DFT results

formula, case, functional, remark, E_TS − E_IS without zero-point energy [eV]
outward diffusion of Cl at the Co/Si-terminated CoSi2(110) surface, "1.2 Cl atoms/nm², from its most stable site 2.15 to 4.3 Å deep to that up to 2.15 Å deep", r2SCAN+rVV10 on rescaled rev-vdW-DF2 geometries, "not checked against measurements; metastable, as a structure with a displaced host atom lies over 1 eV lower; a lower route may have been missed; the saddle leads to a state with a displaced host atom; not the effective barrier, as the route passes a lower minimum that would trap the atom", 0.59
F in-diffusion at γ-TiAl(110) with Al termination, "indices of the four-atom cell, the most weakly bound atom of an adsorbed layer of 10.2 F atoms/nm² (7 per cell), with the others left on the surface, from its most stable site up to 2.15 Å deep to that 2.15 to 5 Å deep", rev-vdW-DF2, "not checked against measurements; metastable, as a structure with another adatom moved lies lower; a whole plane shifted sideways, so it may depend on the slab's size; not the effective barrier, as the route passes a lower minimum that would trap the atom", 0.51
outward migration of carbon at the aluminum-terminated θ-CuAl2(001) surface, "initial state: most stable subsurface site down to 2.15 Å, final state: most stable surface site, 1.4 C atoms nm⁻²", rev-vdW-DF2, "not checked against measurements; a lower minimum on the inner side makes the barrier from there higher; the highest saddle may be that of a move along the surface; not the effective barrier, as the route passes a lower minimum that would trap the atom", 0.74